At the DFT-r2SCAN level, tetragonal LaPdGa₆ (space group #123) shows a bulk modulus of 87 GPa. According to DFT-r2SCAN, monoclinic MgIn₂F₈ (space group #12) has a bulk modulus of 82 GPa.